First-principles data

With PET-OMat-S (machine-learned potential), we obtain for monoclinic TaW2NbC3 (space group No. 8) an energy relative to the composition-weighted average of Ta3NbC3 and W3NbC3 in their R3m forms of -7.738 meV atom⁻¹.